According to r2SCAN meta-GGA, a regular Si atom (as a self-trapping site) near the interface of HfO2/SiO2 on Si0.75Ge0.25(001) strained to Si (0.9 Å into the amorphous SiO2 from interface 3, the second interface of SiO2 with HfO2, at a site bonded to 4 O, Fermi level at the VBM of Si0.75Ge0.25) (remark: one site in one model; not checked against measurements) has an energy to form charge state 0 from the neutral as-built site of 0.00 eV.
According to HISS, a regular silicon-silicon bond near the interface of SiO2 on Si0.5Ge0.5(001) biaxially strained to match silicon (1.6 Å into the Si0.5Ge0.5 from interface 1, at a site bonded to 1 Ge + 1 O + 2 Si, Fermi level at the VBM of Si0.5Ge0.5) (remark: one site in one model; not checked against measurements) has an energy to form charge state +1 from the neutral as-built site of 1.30 eV and an energy to form charge state 0 from the neutral as-built site of 0.00 eV.
At the HSE06 hybrid DFT level, a regular arsenic-arsenic bond near the interface of Al2O3 with the arsenic-terminated (001) face of In0.5Ga0.5As (1.2 Å into the In0.5Ga0.5As from interface 2, the lower As-terminated (001) face of In0.5Ga0.5As against Al2O3, at a site bonded to 1 Al + 1 As + 1 Ga + 1 In, Fermi level at the VBM of In0.5Ga0.5As) (remark: one site in one model; a lower state of another sort isn't counted; not checked against measurements) shows an energy to form charge state 0 from the neutral as-built site of 0.00 eV.
At the r2SCAN meta-GGA level, a regular Si–Si linkage near the (001) Si/SiO2 interface (model #3) (1.6 Å into the Si from interface 1, at a site bonded to 1 O + 3 Si, Fermi level at the VBM of Si) (remark: one site in one model; not checked against measurements) shows an energy to form charge state +1 from the neutral as-built site of 1.22 eV and an energy to form charge state 0 from the neutral as-built site of 0.00 eV.
According to HSE06 hybrid DFT, a regular O atom (as a self-trapping site) near the interface of amorphous HfO2 on amorphous SiO2 (0.3 Å into the amorphous HfO2 from interface 1, at a site bonded to 1 Hf + 1 Si, Fermi level at the VBM of amorphous HfO2) (remark: one site in one model; not checked against measurements) has an energy to form charge state 0 from the neutral as-built site of 0.00 eV.
According to HISS, near-interface regular Si-Si bond in Si4O5N2 on Si(001) (1.0 Å into the Si from interface 1, at a site bonded to 1 O + 3 Si, Fermi level at the VBM of Si) (remark: one site in one model; not checked against measurements) has an energy to form charge state +2 from the neutral as-built site of 1.09 eV and an energy to form charge state 0 from the neutral as-built site of 0.00 eV.
At the r2SCAN meta-GGA level, a regular O atom (as a self-trapping site) near the interface of amorphous HfO2 on amorphous In3GaZn2O8 (5.3 Å into the amorphous HfO2 from interface 2, at a site bonded to 2 Hf, Fermi level at the VBM of amorphous In3GaZn2O8) (remark: one site in one model; the carrier is trapped on other atoms nearby; not checked against measurements) shows an energy to form charge state +1 from the neutral as-built site of 0.04 eV.